{"formula": "Ca₂NbN₃", "sg": "#15", "xc": "r2SCAN", "field gradient Vzz (Ca) [×10²¹ V/m²]": -2.50, "field gradient's asymmetry (Ca)": 0.86, "quadrupole coupling size (Ca) [MHz]": 2.47, "highest NQR line (Ca) [MHz]": 0.486, "field gradient Vzz (Nb) [×10²¹ V/m²]": 13.8, "field gradient's asymmetry (Nb)": 0.08}
{"formula": "InGa₂Sn₃", "sg": "#224", "xc": "r2SCAN", "electrons per atom (filled shells, Ga 4p)": 2.1, "band centre from the Fermi level (filled shells, Ga 4p) [eV]": -4.21, "electrons per atom (filled shells, Sn 5s)": 1.5, "band centre from the Fermi level (filled shells, Sn 5s) [eV]": -6.64, "electrons per atom (filled shells, Sn 5p)": 2.2, "band centre from the Fermi level (filled shells, Sn 5p) [eV]": -3.29}
{"formula": "CaIn₂P₂", "sg": "#194", "xc": "HSE06", "calculated least direct gap [eV]": 1.25, "calculated band gap with spin-orbit coupling [eV]": 1.12}
{"formula": "LaMgBi₂", "sg": "#129", "xc": "r²SCAN+rVV10", "bulk modulus [GPa]": 50}
{"formula": "CePuI₄", "sg": "#74", "xc": "r²SCAN+U", "states at the Fermi level per eV per atom of its element (Ce 5d)": 0.76, "states at the Fermi level per eV per atom of its element (Ce 4f)": 1.53, "states at the Fermi level per eV per atom of its element (Pu 6d)": 0.49, "states at the Fermi level per eV per atom of its element (Pu 5f)": 0.15, "states at the Fermi level per eV per atom of its element (I 5p)": 0.032}
{"formula": "Mn2Ru4GaGe", "sg": "R-3m", "xc": "r2SCAN", "volume [Å³/atom]": 13.3}
{"formula": "La2Pt3", "sg": "Immm", "xc": "r2SCAN", "wavelength (dip in reflectance) [nm]": 510, "reflectance (dip in reflectance) [%]": 43}
{"formula": "MoCrSi₄", "sg": "#12", "xc": "r2SCAN", "interband ε2 (0.5 eV)": 4.4, "interband ε2 (0.75 eV)": 5.3, "interband ε2 (1 eV)": 7.2, "interband ε2 (1.25 eV)": 7.3, "interband ε2 (1.5 eV)": 7.6, "interband ε2 (2 eV)": 9.2}